| Compound | System | Functional | Remark | Number of contacts per unit area between film Hf and electrode V atoms [per nm²] | Minimum Hf(film)–V(electrode) interatomic distance d_min [Å] | avg. contact length, film Hf to electrode V [Å] |
|---|---|---|---|---|---|---|
| shorted FeCAP made of (001)-oriented Pca21 Hf0.5Zr0.5O2 and V(110) electrodes | 8 cation planes thick, ordered alloy, bcc V strained to fit the film, abrupt single-domain model, polarization counted from cubic fluorite, at the interface that the polarization points toward | r²SCAN+rVV10 | not checked against measurements; the film reconstructed here | 15.1 | 2.72 | 3.23 |